Calculated properties

isolated slab with 6 metal-atom layers built from bulk P21/c ZrO$_2$ in the ($\bar{1}$11) orientation, 2 H$_2$O adsorbed per face, 2 La for Zr and 1 O vacancy per 44 Å² cell, dopants in the second cation layer
functional: r2SCAN on r2SCAN+rVV10 geometries
remark: the same calculation in r2SCAN+rVV10 missed its lab check
La segregation energy with respect to the middle of the slab (negative values favour segregation): -0.195 eV per La